Computed values

| compound | symmetry | system | theory | remark | result |
|---|---|---|---|---|---|
| 3C-SiC | F-43m | Al on Si's site next to C on Si's site, in its lowest form at each charge | r²SCAN | not checked against measurements | lowest eigenvalue of the elastic dipole tensor in charge state 0 (positive for lattice expansion) -12.8 eV; intermediate eigenvalue of the elastic dipole tensor in charge state 0 (positive for lattice expansion) -6.7 eV; maximum eigenvalue of the elastic dipole tensor Pij for q = 0 (positive = expansive) -6.5 eV |
| amorphous SiO2 with 1.4 × 10¹⁴ free OH groups/cm² | - | etch step (*O)3Si(OH) + HF(g) → (*O)2SiF(OH) + *OH (HF breaking the Si-O back bond), Si site with initial Si-O bond lengths of 1.62, 1.63, 1.65 and 1.66 Å, cleavage of the 1.66 Å bond, 1.45 nm² surface cell | transition-state theory on RPBE//r2SCAN+rVV10 | r2SCAN+rVV10 missed its lab check on barriers; one patch of a glass that a learned potential made; one site of one small amorphous model; the surface is metastable, as it has a lower form | log10(k/s⁻¹) for barrier crossing from the adsorbed state at 25 °C -3.6 |
| (0001)-oriented wurtzite Al0.67Sc0.33N between shorted (110)-oriented molybdenum electrodes | - | 8 cation planes thick, ordered alloy with zigzag chains of the rarer cation, bcc Mo strained to fit the film, abrupt single-domain model, polarized from bottom to top, with one N moved from the film's outermost layer into the electrode at the bottom interface, one per 83 Å², neutral cell | r2SCAN+rVV10 | not checked against measurements | vacancy–Sc NN distance in the optimized structure 1.92 Å; vacancy–N NN distance in the optimized structure 2.86 Å; vacancy–Mo NN distance in the optimized structure 2.00 Å; vacancy–Al NN distance in the optimized structure 1.68 Å; relaxed distance from the displaced N to its nearest Mo neighbor 2.00 Å |
| amorphous In-Zn-O with In:Zn = 2:1 | - | O atom (neighbours Zn at 1.98 Å (which has 5 O), In at 2.06 Å (5 O), In at 2.24 Å (6 O)), pristine, quenched model 3, 1 eV broadening, energies calibrated against the measured ZnO peak | r2SCAN with a full core hole | such values missed their lab check; a learned potential made the glass | onset energy of the oxygen K-edge NEXAFS spectrum at the 0.25 Mb level 531.04 eV; normalized first moment of the O K-edge XAS spectrum over 528–548 eV 538.09 eV; position of the 1st of 2 absorption peaks at the O K edge 534.4 eV; energy of the 2nd of 2 maxima in the oxygen K-edge X-ray absorption spectrum 538.5 eV |
| ordered In0.25Al0.75P | P-43m | germanium incorporated on the aluminum sublattice, chemically ordered alloy | HSE06 | a further charge may be stable; this method missed its lab check | q_max (stable charge states) 1 e; minimum stable charge state 0.00 e |
| Zn2SnO4 | P4122 | iridium incorporated on the zinc sublattice, site 4a, first coordination shell 6 × O, average site–O distance 2.13 Å | r2SCAN with HSE06 band edges | spin-orbit coupling matters here, and is left out; less sure for a partly filled d or f shell; the host's gap may be too narrow | (+1/+2) thermodynamic transition level above the valence band edge 1.50 eV; (+1/+2) thermodynamic transition level below the conduction band edge 1.77 eV |
| CH3CH2OH(ad) on a Mo(110) slab preloaded with 2.3 C5H4Et groups per nm² | - | slab cell with a surface area of 1.75 nm² | rev-vdW-DF2 | - | longest carbon-hydrogen bond length in the adsorbate 1.11 Å; C–C bond length in the adsorbate 1.52 Å; length of the C–O bond in the adsorbed state 1.43 Å; length of the O–H bond in the adsorbed state 0.99 Å |
| gaseous TiH(iPr)3 | - | name: hydridotriisopropyltitanium | ωB97X-D3(BJ) | - | zero-point energy 7.711 eV |